Calculated properties

gray tin (elemental tin), (311) slab, 5.9 Å film, hydrogen-capped by SCAN+rVV10 → ionization potential (IP) 5.11 eV
Ca2AgAuAs2(11-20) slab in P-6m2, no. 187, 4.4 Å film by DFT (LDA) → ionization potential (IP) 4.07 eV
ullmannite-type IrSbSe(001) slab in P213, no. 198, 12.4 Å film by HSE12 → ionization potential (IP) 5.45 eV
Rb2HOBr(010) slab in P21/m, no. 11, 4.4 Å film by HISS → ionization potential (IP) 6.44 eV
AgBiF4(101) slab in P4/mmm, no. 123, 9.8 Å film by DFT-PBEsol → ionization potential (IP) 6.21 eV
GaAlAsSb in Pmm2, (100) surface, 10.5 Å film by WC → ionization potential (IP) 4.58 eV
CsScGeBr6 in P312, (11-20) surface, 10.5 Å film by DFT (r2SCAN) → ionization potential (IP) 6.46 eV
CaAg2S2 in P-3m1, (11-20) surface, 6.2 Å film by hybrid DFT (HSE06) → ionization potential (IP) 5.31 eV